Simulation summary

GaS2 (space group P1)
functional: DD-r2SCANH
calculated band gap: 2.90 eV

tetragonal GeMgP2 (space group #122)
functional: SevenNet-0+D3(BJ) (machine-learned potential)
energy of formation: -0.30 eV/atom

L12 CrNi3, under uniaxial strain of +1% in the [001] direction
functional: WC
net moment: 0.55 μB/atom

rhombohedral Al4Ni (space group #166)
functional: SevenNet-l3i5 (machine-learned potential)
energy of formation: -0.19 eV/atom

orthorhombic CoMo2Ti (space group #44)
functional: optB88-vdW
density of states within about 0.2 eV of the Fermi level: 1.007 states/eV per atom
mean Fermi velocity: 2.918 10⁵ m/s
spin polarisation near the Fermi level: -6.03 %
largest spin moment on one atom: 1.093 μB

rhombohedral Bi2PdPt2 (space group #166), biaxial ε_∥ = -2%, (0001) plane
functional: PBEsol
remark: without LO-TO splitting
top optical phonon: 157 cm-1

cubic FeInMn2 (space group #216)
functional: PBEsol+SOC
remark: not the ground state
calculated band gap: 0.00 eV

tetragonal Co2GaY3 (space group #123), biaxial ε_∥ = -0.75%, (001) plane
functional: r2SCAN+rVV10
density of states within about 0.2 eV of the Fermi level: 0.491 states/eV per atom
spin polarisation near the Fermi level: -3.45 %
largest spin moment on one atom: 1.506 μB